formula & space group & system & functional & remark & result \\
\hline
tetragonal MgPd$_5$Ag$_4$ & P4/mmm & (101) surface, 9.3 Å film & r²SCAN & - & surface formation energy 1.47 J/m2 \\
Mn3Co2 & C2/c & (001) surface, 5.8 Å film & PBEsol+SOC & doubtful & net magnetization 1.39 μ_B/atom \\
tetragonal Ti$_3$CrPt$_{12}$ & P4/mmm & neutral Pt vacancy (site 3 of 5), 32-atom cell & PBEsol+DMFT & - & long-time d-shell moment in the paramagnet (maximum over sites) 4.114 μ_B; largest unscreened (instantaneous) d-shell local moment 4.234 μ_B \\
orthorhombic TlCuZrSe$_3$ & Cmcm & neutral Se vacancy (4-fold site), 36-atom cell, from the pure elements & r²SCAN & - & formation enthalpy 2.85 eV \\